r2SCAN run on Y4CuZn2Ga (space group R-3m) finished: lattice parameter a = 5.009 Å, c-axis length = 24.57 Å, crystal density = 5.784 g/cm3, ⟨dNN⟩ = 3.030 Å, shortest nearest-neighbor distance = 3.022 Å